Computed values

Q: What does DD-PBE0 on HSE06 geometries give for the (N_O + H_i) complex in theta-Al2O3 (charge -1, spin 1/2, on the O site with 3 Al at a mean 1.83 Å, about Cs symmetry, nucleus: Al with 4 O at 1.78 to 1.84 Å, 2.18 Å from the atom with the most spin, mean of 2 alike) (remark: this charge is never the stable one)?
A: The quadrupole coupling eQVzz/h of ²⁷Al is 3.70 MHz and the net spin on the atom (in its Voronoi cell) is 0.141 electrons.

Q: What does PBEsol on HSE06 geometries give for C on N's site next to O on N's site in wurtzite AlN in P63mc (charge -1, spin 1/2, about Cs symmetry, nucleus: Al with 4 N at 1.86 to 1.91 Å, 3.11 Å from the atom with the most spin, mean of 2 alike) (remark: this charge is never the stable one)?
A: The quadrupole coupling eQVzz/h of ²⁷Al is -2.96 MHz and the net spin on the atom (in its Voronoi cell) is 0.011 electrons.